Computed values

| formula | symmetry | system | method | calculated smallest direct gap [eV] |
|---|---|---|---|---|
| Sr5B3O9F | #8 | in the unit cell of Ca5B3O9F | DFT (r2SCAN) | 5.197 |